First-principles data

At the PBE level, C at the N position (next to 2 Ta and 4 V) in TaNbVN<sub>3</sub> in Amm2, No. 38 (16.7% C) (remark: doubtful) shows an electronic density of states near the Fermi level (within about 0.4 eV) of 0.327 states/eV per atom.

At the r2SCAN level, iodine substituting for tellurium (next to 3 W) in NbWTe4 in P-6m2, No. 187 (1 in 16) (remark: doubtful: the average over energy may be far from the value at the Fermi level itself, and can even change the other way) shows an electronic density of states near the Fermi level (within about 0.4 eV) of 0.440 states/eV per atom.

At the PBE level, Au at the Ag position (next to 9 Ag and 3 In) in Ag<sub>3</sub>In in P-6m2, No. 187 (8.33% Au) (remark: doubtful) shows an electronic density of states near the Fermi level (within about 0.4 eV) of 0.244 states/eV per atom.

According to LDA, tantalum(IV) telluride (TaTe<sub>2</sub>) in P6<sub>3</sub>/mmc, No. 194 has an electronic density of states near the Fermi level (within about 0.4 eV) of 0.589 states/eV per atom.

According to PBEsol, TiNb<sub>3</sub>C<sub>2</sub>N<sub>2</sub> in P3m1, No. 156 has an electronic density of states near the Fermi level (within about 0.4 eV) of 0.527 states/eV per atom.

At the PBE level, SrIr<sub>2</sub> in Fd-3m, No. 227 shows an electronic density of states near the Fermi level (within about 0.4 eV) of 1.002 states/eV per atom.

At the r²SCAN+SOC level, Ti<sub>3</sub>Co<sub>3</sub>Ge<sub>2</sub>Si in P3, No. 143 shows an electronic density of states near the Fermi level (within about 0.4 eV) of 0.662 states/eV per atom.

At the r2SCAN level, W at the Mo position in molybdenum mononitride (MoN) in Amm2, No. 38 (under -3% of biaxial strain in the (10-10) plane, 1 in 16) shows an electronic density of states near the Fermi level (within about 0.4 eV) of 0.514 states/eV per atom.

At the MS2 level, MoSi4C5 in P3m1 (remark: doubtful: the average over energy may be far from the value at the Fermi level itself, and can even change the other way) shows an electronic density of states near the Fermi level (within about 0.4 eV) of 0.204 states/eV per atom.

At the PBE level, a neutral In-site vacancy (2-fold site) in KCo<sub>2</sub>In<sub>9</sub> in P6/mmm, No. 191 (24-atom cell) shows an electronic density of states near the Fermi level (within about 0.4 eV) of 0.566 states/eV per atom.

According to optB88-vdW, As at the S position (next to 3 Nb) in TaNbS<sub>2</sub>Se<sub>2</sub> in P3m1, No. 156 (25% As) has an electronic density of states near the Fermi level (within about 0.4 eV) of 0.758 states/eV per atom.

At the PBE level, a neutral Pt-site vacancy (site 2 of 3) in CoPt<sub>3</sub>Si<sub>4</sub> in Pm, No. 6 (32-atom cell) shows an electronic density of states near the Fermi level (within about 0.4 eV) of 0.255 states/eV per atom.